orthorhombic Cd2Mg2SSe3 (Amm2) was studied in CAM-B3LYP, where its theoretical E_g (direct) equals 5.077 eV, its Voigt–Reuss–Hill shear modulus equals 20.34 GPa, its Young's modulus (Voigt–Reuss–Hill average) equals 54.16 GPa, its Hill-averaged Poisson ratio equals 0.331, its polycrystalline longitudinal elastic wave velocity v_l equals 4.371 km s⁻¹ and its polycrystalline shear wave velocity equals 2.195 km s⁻¹. Within HSE06 hybrid DFT, ZnPb2S3 (Immm) is found to have a theoretical E_g (direct) of 1.677 eV. Within GGA-PBEsol, tetragonal KTaAs2 (I-42d) (+1.6% (001) biaxial strain) is found to have a theoretical E_g (direct) of 0.724 eV. Within DD-RSH-CAM, orthorhombic MgHg2Te3 (Imm2) (6 GPa) is found to have a theoretical E_g (direct) of 1.573 eV.